When substitutional Nb on the Zr site in monoclinic zirconium oxide (25% Nb) is calculated with LDA (remark: doubtful: the moment doesn't fit the electron count, so bands are partly filled on this k-mesh), the net μ_spin per cell is 0.863 μ_B and the largest local spin magnetic moment μ_spin is 0.513 μ_B.